DFT results

Task: estimate the HSE06 result for a (11-20) slab of BiSF [P6_3mc] (film thickness 6.0 Å).
Answer: E_vac − E_CBM 3.09 eV

Q: What does r²SCAN give for a (11-20) film of thallium cadmium indium bromide (TlCdInBr6) (roughly 10 Å in thickness, outermost Br sites occupied by I)?
A: The E_vac − E_CBM is 3.97 eV.

Q: What does vdW-DF3-opt1 give for a (10-10) slab of barium titanium vanadium oxide (BaTiV2O8) [P-3m1] (film thickness 4.8 Å)?
A: The E_vac − E_CBM is 4.16 eV.

Task: estimate the PBEsol result for the (100) surface of Zn3SSe2 [I-4m2] (7.8 Å film).
Answer: E_vac − E_CBM 3.74 eV

Q: What does HISS+SOC give for a (100) film of Fr4OCl2 (about 14 Å thick (on the ordered crystal's own axes), with Rb for the outermost Fr)?
A: The E_vac − E_CBM is 1.31 eV.

Q: What does HSE06 give for a (100) slab of potassium thorium gold telluride (K2ThAu2Te4) [C2/m] (film thickness 8.1 Å)?
A: The E_vac − E_CBM is 3.66 eV.

Q: What does r²SCAN give for a neutral vacancy on the fluorine sublattice (site 1 of 3) in a sheet of In3SeF7 (calculated in a cell of 33 atoms) (remark: doubtful)?
A: The E_vac − E_CBM is 4.31 eV.

Task: estimate the r²SCAN result for the (100) surface of LaAgO [P4/nmm] (8.0 Å film).
Answer: E_vac − E_CBM 2.36 eV

Task: estimate the r2SCAN+rVV10 result for a (100) slab of Ga2BN3 [Imm2] (film thickness 5.9 Å).
Answer: E_vac − E_CBM 3.41 eV

Q: What does r²SCAN give for a (10-10) slab of gold aluminum sulfide (AuAlS2) [R-3m] (film thickness 10.2 Å)?
A: The E_vac − E_CBM is 5.79 eV.

Task: estimate the r2SCAN+D3(BJ) result for a sheet of InSbSe3 [Cmc2_1] (1 ML).
Answer: E_vac − E_CBM 4.74 eV

Q: What does sX-LDA give for a (010) slab of barium silver hafnium selenide (BaAg2HfSe4) [I222] (film thickness 11.4 Å)?
A: The E_vac − E_CBM is 4.28 eV.

Task: estimate the LDA result for a (010) slab of Sc3AsTe3 [P2_1/m] (film thickness 3.9 Å).
Answer: E_vac − E_CBM 4.56 eV

Q: What does TASK give for a (110) slab of ordered Cs0.8K0.2Au [P4/mmm] (film thickness 8.8 Å)?
A: The E_vac − E_CBM is 0.91 eV.

Q: What does r²SCAN give for a (001) slab of perovskite ZnGeO3 [Pnma] (film thickness 7.5 Å)?
A: The E_vac − E_CBM is 5.30 eV.

Q: What does PBEsol give for a (001) slab of ordered Ge0.5Si0.5O2 [P-42_1m] (film thickness 5.6 Å)?
A: The E_vac − E_CBM is 5.10 eV.

Q: What does PBEsol give for a sheet of SnSSe?
A: The E_vac − E_CBM is 5.22 eV.

Q: What does r²SCAN give for a (100) film of Rb2MgHF3 (t_film ≈ 10 Å, surface ∥ parent {100}_tet, Tl replacing the outermost Rb)?
A: The E_vac − E_CBM is 2.55 eV.

Q: What does PBEsol give for a (100) slab of beryllium zinc selenide (BeZn3Se4) [I-42m] (film thickness 8.3 Å)?
A: The E_vac − E_CBM is 4.93 eV.

Q: What does LDA give for a sheet of ordered Zr0.75Ti0.25S2?
A: The E_vac − E_CBM is 5.86 eV.

Q: What does HSE06 give for a (110) slab of ordered InTe0.5S0.5 [Pmn2_1] (film thickness 12.5 Å)?
A: The E_vac − E_CBM is 3.77 eV.

Task: estimate the HISS result for the (010) surface of CuAlSeTe [Cc] (8.2 Å film).
Answer: E_vac − E_CBM 3.54 eV

Q: What does HISS+SOC give for the (10-10) surface of ZnPbF6 [R-3] (7.6 Å film)?
A: The E_vac − E_CBM is 7.32 eV.

Q: What does HSE06 give for a (100) slab of Ba2MgB2S6 [C2/m] (film thickness 5.0 Å)?
A: The E_vac − E_CBM is 1.67 eV.